{"compound": "NiMg2SbO6", "space_group": "P2_1/m", "method": "r2SCAN+U", "mean Bader charge (Mg) [e]": 1.77, "mean Bader charge (Ni) [e]": 1.48, "mean Bader charge (Sb) [e]": 3.05, "mean Bader charge (O) [e]": -1.34}
{"compound": "CrMn2Tl2S6", "space_group": "C2/m", "method": "DFT-r2SCAN", "mean Bader charge (Tl) [e]": 0.63, "mean Bader charge (Mn) [e]": 1.36, "mean Bader charge (Cr) [e]": 1.41, "mean Bader charge (S) [e]": -0.90}
{"compound": "TmRbS2", "space_group": "R-3m", "method": "r2SCAN+rVV10", "mean Bader charge (Rb) [e]": 0.80, "mean Bader charge (Tm) [e]": 1.99, "mean Bader charge (S) [e]": -1.39}
{"compound": "CaTaIr", "space_group": "P4/nmm", "method": "DFT-r2SCAN", "mean Bader charge (Ca) [e]": 1.37, "mean Bader charge (Ta) [e]": 1.19, "mean Bader charge (Ir) [e]": -2.56}
{"compound": "GdO2H2Br", "space_group": "P2_1/m", "method": "r2SCAN+rVV10", "mean Bader charge (Gd) [e]": 2.20, "mean Bader charge (O) [e]": -1.32, "mean Bader charge (H) [e]": 0.58, "mean Bader charge (Br) [e]": -0.73}
{"compound": "C10H14", "space_group": "P2_1/c", "method": "r2SCAN+rVV10", "mean Bader charge (C) [e]": -0.05, "mean Bader charge (H) [e]": 0.04}
{"compound": "Sr2Pt4Sb3As", "space_group": "P-4m2", "method": "DFT-r2SCAN", "mean Bader charge (Sr) [e]": 1.45, "mean Bader charge (Pt) [e]": -0.97, "mean Bader charge (Sb) [e]": 0.35, "mean Bader charge (As) [e]": -0.07}
{"compound": "tetragonal YbLiF4", "method": "DFT-r2SCAN", "mean Bader charge (Li) [e]": 0.92, "mean Bader charge (Yb) [e]": 2.35, "mean Bader charge (F) [e]": -0.82}
{"compound": "Be2AuPt3", "space_group": "P4/mmm", "method": "DFT-r2SCAN", "mean Bader charge (Pt) [e]": -1.09, "mean Bader charge (Au) [e]": -0.02, "mean Bader charge (Be) [e]": 1.64}
{"compound": "C5H7Cl2NO2", "space_group": "P2_1/c", "method": "r2SCAN+rVV10", "mean Bader charge (C) [e]": 0.38, "mean Bader charge (H) [e]": 0.40, "mean Bader charge (O) [e]": -1.24, "mean Bader charge (N) [e]": -1.36, "mean Bader charge (Cl) [e]": -0.44}
{"compound": "USb", "space_group": "R-3m", "method": "r2SCAN+rVV10", "mean Bader charge (U) [e]": 1.49, "mean Bader charge (Sb) [e]": -1.49}
{"compound": "HfNb2C3", "space_group": "P-3m1", "method": "DFT-r2SCAN", "mean Bader charge (Hf) [e]": 2.06, "mean Bader charge (Nb) [e]": 1.85, "mean Bader charge (C) [e]": -1.92}